With HSE06 on r²SCAN geometries, we obtain for an O atom (bonded to 2 Ga at 1.77 to 1.79 Å) in amorphous gallium-zinc oxide (5:1 Ga:Zn) (pristine, quenched model 2) (remark: such values missed their lab check; a learned potential made the glass) a ¹⁷O quadrupolar coupling constant C_Q of -5.29 MHz.